Computed values

At the r²SCAN+rVV10 level, a film of monoclinic BaBiO₃(111) on monoclinic SrBi₂O₄(100) shows a work of separation of 0.573 J/m², a shortest distance across of 2.70 Å and an interface dipole of 0.661 eV.

According to r²SCAN+rVV10 with HSE06 band edges, F-43m AlP(110) on Cmcm CaSO4(001) has a valence offset (film less substrate) of 3.56 eV and a conduction offset (film less substrate) of -2.39 eV.

At the r²SCAN+rVV10 level, 1L-Bi₂Te₃ contacted by Ir(111) shows a unrelaxed work of separation of 1.33 J/m², a spacing of 2.43 Å, a work function of the contact of 5.64 eV and a change of vacuum level on adding the sheet of -1.03 eV.

According to a dielectric-dependent hybrid + spin-orbit coupling, the β-(In0.25Ga0.75)2O3/β-(In0.125Ga0.875)2O3 interface on a (010) β-(In0.25Ga0.75)2O3 substrate has an electron barrier from the first layer into the second of 0.173 eV, a calculated first layer's gap of 4.40 eV and a calculated second layer's gap of 4.59 eV.